Q: What does DFT-r2SCAN give for In₂TeS [Ima2] (pressurized to 1 GPa) (remark: doubtful: the gap is so narrow that the bands may be crossed or inverted)?
A: The theoretical VBM–CBM gap is 0.1 eV.

Q: What does PET-OMAD-S (machine-learned potential) give for TiGeSiO₆ [P2] (under uniaxial strain of -2% in the [010] direction)?
A: The volume is 17 Å3/atom.

Q: What does rSCAN give for NaCl-type HgTe (starting from the R3̄m structure)?
A: The N(E) within ~0.2 eV of EF is 0.529 states/eV per atom and the ⟨vF⟩ is 8.051 10⁵ m/s.

Task: estimate the MACE-MPA-0+D3(BJ) (machine-learned potential) result for InB₂P₃ [R3] (+1% biaxial strain parallel to (112̄0)).
Answer: ΔE vs. the undeformed cell 1.628 meV/atom and mean in-plane normal stress in the tension-positive convention 1.667 GPa

Task: estimate the DFT-r2SCAN result for an isolated sheet of BiSbSeTe₂ (remark: doubtful: it includes the strain energy of another functional's geometry).
Answer: formation energy -0.2 eV per atom

Q: What does rigid-ion Morse (force field) give for cuprite (Cu₂O) (+2.4% biaxial strain parallel to (111))?
A: The lowest zone-center optical phonon frequency (negative if imaginary) is 23.47 cm^-1.

Q: What does DFT-PBEsol give for SrScSn2Si2 [Amm2] (-0.5% biaxial strain in the (001) plane)?
A: The maximum distance from Sn to its first-shell neighbors is 3.570 Å and the out-of-plane strain normal to (001) is 0.422 %.

Q: What does MACE-MPA-0 (machine-learned potential) give for ScAlO₃ [Imma]?
A: The shear modulus (VRH average) is 88.66 GPa, the E_Hill is 228.9 GPa, the relative total energy (I4/mcm phase taken as zero) is -120.7 meV/atom, the ν_VRH is 0.291, the vL (polycrystal) is 8.576 km s⁻¹ and the polycrystalline shear wave velocity is 4.655 km s⁻¹.
In the lab, ScAlO3 (Pnma) shows a longitudinal speed of sound of 9.25 km/s (polycrystal, bulk density 4.15 g/cm3). In the lab, ScAlO3 (perovskite, Pnma) shows a shear modulus of 140 GPa (isotropic aggregate) and a transverse speed of sound of 5.72 km/s (isotropic aggregate value).

Q: What does GFN1-xTB (tight binding) give for WMo₂VS₈ [Pmm2]?
A: The volume is 17 Å3/atom.

Task: estimate the HSE06@PBE result for SnSi5C6 [C2].
Answer: theoretical Eg^dir 2.352 eV

Task: estimate the DFT (LDA) result for InAlO3 [Pm-3m] (at 8 GPa).
Answer: N(E) within ~0.2 eV of EF 0.233 states/eV per atom

Q: What does PET-OMAD-S (machine-learned potential) give for RbKH4N2 [Pm] (-0.75% uniaxial strain along [100])?
A: The volume is 14 Å3/atom.

Q: What does PET-OMAD-S (machine-learned potential) give for MoRh [R-3m] (remark: without LO-TO splitting)?
A: The highest Γ-point phonon frequency is 184 cm^-1.

Task: estimate the RPBE result for ZrTi₃Si₄ [Pm] (+2.25% shear deformation between [001] and [010]).
Answer: N(E) within ~0.2 eV of EF 0.326 states/eV per atom, ΔE vs. the undeformed cell 3.408 meV/atom and shear stress σs 3.044 GPa

Q: What does DFT-PBE give for an isolated sheet of TiSn₂SSe₅?
A: The N(E) within ~0.2 eV of EF is 0.226 states/eV per atom.

Q: What does SCAN give for Hf₂SnGeO₈ [Cmmm] (+0.5% biaxial strain parallel to (001))?
A: The me* is 0.35 m0.

Q: What does Stillinger-Weber (force field) give for Hg₂TeS [P4̄m2]?
A: The volume is 29 Å3/atom.

Task: estimate the DFT-PBE result for ScGa₂AlO₆ [R3].
Answer: hole effective mass (harmonic mean over directions) 2.071 m0

Q: What does GFN1-xTB (tight binding) give for Si₂CGe [I4̄2d] (-1% biaxial strain parallel to (001))?
A: The ΔE vs. the undeformed cell is 1.813 meV/atom and the mean in-plane normal stress in the tension-positive convention is -1.827 GPa.

Task: estimate the DFT-r2SCAN result for PbCaZrNbO₆ [F4̄3m] (remark: doubtful: it includes the strain energy of another functional's geometry).
Answer: formation energy -2.8 eV per atom

Task: estimate the DFT-PBEsol result for moissanite-6H (SiC) (starting from P63mc structure 2).
Answer: relative energy E_rel vs. the P63mc (form 1) polymorph -0.30 meV/atom

Task: estimate the DFT-PBEsol result for BaCuSnS₄ [I4mm].
Answer: N(E) within ~0.2 eV of EF 0.659 states/eV per atom

Task: estimate the DFT-PBEsol result for cubic perovskite BaNbO₃.
Answer: N(E) within ~0.2 eV of EF 0.240 states/eV per atom

Task: estimate the DFT-PBEsol result for Mg₄Zn₃O₇ [R3̄m] (under uniaxial strain of +1.5% in the [0001] direction).
Answer: a-axis lattice constant 2.993 Å, lattice parameter c 51.94 Å, crystal density 5.012 g/cc, average nearest-neighbour interatomic distance 2.115 Å, smallest first-neighbour distance of oxygen 2.104 Å and maximum distance from O to its first-shell neighbors 2.147 Å